Ag4In3 [I4mm] | MACE-MPA-0 (machine-learned potential) (remark: doubtful: it relaxed to a cell whose proportions differ from the given one's by over 8%; without LO-TO splitting) | highest zone-center phonon frequency: 131 cm-1
tetragonal RuRhCo₂Al₄ [I4/mmm] | SevenNet-l3i5 (machine-learned potential) (remark: without LO-TO splitting) | highest zone-center phonon frequency: 346 cm-1
trigonal SrPbV₂O₈ [P-3] | PET-MAD-S 1.6+D3(BJ) (machine-learned potential) (remark: without LO-TO splitting) | highest zone-center phonon frequency: 982 cm-1
rhombohedral Li₂HCl [R-3m], +2% biaxial strain in the (0001) plane | WC (remark: without LO-TO splitting) | highest zone-center phonon frequency: 734 cm-1
ZnGe3C2 [P3m1] | PET-MAD-S 1.6 (machine-learned potential) (remark: without LO-TO splitting) | highest zone-center phonon frequency: 644 cm-1
orthorhombic Cr₃Mn [Cmcm] | PET-OMat-S (machine-learned potential) (remark: without LO-TO splitting) | highest zone-center phonon frequency: 320 cm-1
monoclinic LaInCdTeSe₂ [Pm] | PET-OMAD-S (machine-learned potential) (remark: without LO-TO splitting) | highest zone-center phonon frequency: 180 cm-1
hexagonal FeCd₂Al₃Ga₃ [P-62m] | MACE-MPA-0 (machine-learned potential) (remark: without LO-TO splitting) | highest zone-center phonon frequency: 254 cm-1
monoclinic BaPtP₆ [C2/m] | PET-OMat-S (machine-learned potential) (remark: without LO-TO splitting) | highest zone-center phonon frequency: 454 cm-1
MoMnFeAl [F-43m] | DFT (PBEsol) (remark: without LO-TO splitting) | highest zone-center phonon frequency: 361 cm-1
V3WC4 [P4/mmm] | GFN1-xTB (tight binding) (remark: without LO-TO splitting) | highest zone-center phonon frequency: 804 cm-1
CsZnIrCl6 [P312] | DFT (PBEsol) (remark: without LO-TO splitting) | highest zone-center phonon frequency: 335 cm-1
tetragonal Ti₂TaCo [I4/mmm] | PET-OMat-S (machine-learned potential) (remark: without LO-TO splitting) | highest zone-center phonon frequency: 284 cm-1
CaLaNi2Pb2 [P-3m1] | MACE-MPA-0 (machine-learned potential) (remark: without LO-TO splitting) | highest zone-center phonon frequency: 179 cm-1
cubic Ti₆IrCu [Pm-3] | SevenNet-l3i5 (machine-learned potential) (remark: without LO-TO splitting) | highest zone-center phonon frequency: 288 cm-1
Cd3W2N6 [I4/mmm] | PET-MAD-S 1.6 (machine-learned potential) (remark: without LO-TO splitting) | highest zone-center phonon frequency: 1018 cm-1
monoclinic C₂H₄N₄ [P2₁/c], at 0.5 GPa | CHGNet 0.3.0+D3(BJ) (machine-learned potential) (remark: without LO-TO splitting) | highest zone-center phonon frequency: 3069 cm-1
CuGeF4 [C2/c] | DFT (PBEsol) (remark: without LO-TO splitting) | highest zone-center phonon frequency: 497 cm-1
rhombohedral Sc₄AuAg₂Al [R-3m] | HSE06 hybrid DFT (remark: without LO-TO splitting) | highest zone-center phonon frequency: 278 cm-1
trigonal Fe₃CoPdCu [P3m1] | EAM (force field) (remark: without LO-TO splitting) | highest zone-center phonon frequency: 265 cm-1
rhombohedral Nb₃Ru₄Al [R-3m] | r2SCAN meta-GGA (remark: without LO-TO splitting) | highest zone-center phonon frequency: 316 cm-1
orthorhombic Fe₅Ir [Cmmm] | MACE-MPA-0 (machine-learned potential) (remark: without LO-TO splitting) | highest zone-center phonon frequency: 256 cm-1
triclinic In₄ZrTe₄ [P-1] | PET-OMAD-S+D3(BJ) (machine-learned potential) (remark: without LO-TO splitting) | highest zone-center phonon frequency: 199 cm-1
tetragonal Ti₃NiRh₂ [P4/mmm] | PET-OMat-S (machine-learned potential) (remark: without LO-TO splitting) | highest zone-center phonon frequency: 258 cm-1